First-principles data

1. HfAgGe [P-62m], at 2 GPa: LAK atomic volume 18.4 Å^3/atom
2. InGaAs2 [R3m, rhombohedral], on the lattice of InGaP2: GGA-PBEsol lowest optical phonon frequency at Γ (imaginary shown as negative) 30.54 cm-1
3. Ga4BAs2Sb3 [R3m, rhombohedral]: PET-MAD-S 1.6 (machine-learned potential) polycrystalline shear modulus in the Voigt-Reuss-Hill approximation 39.68 GPa, aggregate Young's modulus Y (VRH) 98.03 GPa, elastic stiffness c11 117.0 GPa, elastic stiffness c12 33.56 GPa, elastic stiffness c13 29.14 GPa, elastic stiffness c33 138.6 GPa
4. ZrNb3Mo2N6 [P3m1, trigonal]: GGA-PBE mean density of states in a window of roughly ±0.4 eV centred on EF 0.377 states/eV per atom
5. zinc-blende indium monophosphide [F-43m, cubic], +1.5% uniaxial strain along [110]: HSE06@PBE calculated lowest direct bandgap 1.151 eV [measured: unstrained InP (zinc-blende, F-43m): band gap 1.29 eV]
6. Sr6SiGeO2 [Pmma, orthorhombic], +0.8% biaxial strain in the (001) plane: SevenNet-0 (machine-learned potential) atomic volume 26.5 Å^3/atom
7. Mo4S3Te5 [P3m1, trigonal]: rVV10 (remark: without LO-TO splitting) ω_max(Γ) 382 cm-1
8. dhcp palladium, +2% biaxial strain in the (0001) plane: GGA-PBE a 2.834 Å, unit-cell parameter c 8.990 Å, theoretical density 11.30 g/cm³, average nearest-neighbor distance ⟨dNN⟩ 2.780 Å, smallest first-neighbour distance of palladium 2.780 Å, maximum first-shell Pd–neighbour separation r_max 2.834 Å [measured: unstrained Pd (Fm-3m): density 12.01 g/cm³ (293 K)]
9. Pb4SnSe5 [R-3m, rhombohedral], -1% biaxial strain in the (0001) plane: GGA-PBEsol atomic volume 27.7 Å^3/atom
10. Hg3Zn3SeTe5 [P3m1, trigonal], +0.5% biaxial strain in the (0001) plane: r²SCAN energy relative to the unstrained structure 0.370 meV atom⁻¹, mean biaxial stress (tension positive) 0.411 GPa
11. Pd8Pb3Si [P-6m2]: WC (remark: doubtful: it includes the strain energy of another functional's geometry) formation enthalpy -0.27 eV/atom
12. Cd2ZnTe3 [I-4m2, tetragonal]: PBE+D3(BJ) hole conductivity effective mass (directional harmonic mean) 0.164 mₑ
13. MgSnO3 [R32]: vdW-DF-cx calculated energy band gap 2.31 eV [measured: MgSnO3 (phase not stated): optical gap 3.38 eV (film, direct allowed, spray-deposited from 1:1 Mg:Sn solution, annealed at 500 C, Tauc plot)]
14. AgCu2Ti [F-43m, cubic]: revPBE atomic volume 15.0 Å^3/atom
15. C15 HfV2: GGA-PBE mean density of states in a window of roughly ±0.2 eV centred on EF 2.128 states/eV per atom
16. gallium monotelluride, 2D sheet: HSE06@PBE calculated energy band gap 2.01 eV